Within r²SCAN+rVV10, TaN (10-10) [P-6m2]/InSe (0001) [P-6m2] is found to have a smallest cross-interface atomic separation of 3.26 Å and an interface dipole barrier of 0.02 eV.
TiSi (210)/KAlF4 (001) was studied in r²SCAN+rVV10, where its smallest cross-interface atomic separation equals 3.43 Å and its interface dipole barrier equals 0.81 eV.
Within r²SCAN+rVV10, ThIr5 (10-10)/Si3Ge (210) [diamond structure (310)] is found to have a smallest cross-interface atomic separation of 2.31 Å and an interface dipole barrier of 0.71 eV.
Within r²SCAN+rVV10, Fm-3m LaH2(110) on Fd-3m Lu2Sn2O7(110) is found to have a smallest cross-interface atomic separation of 2.17 Å and an interface dipole barrier of -1.60 eV.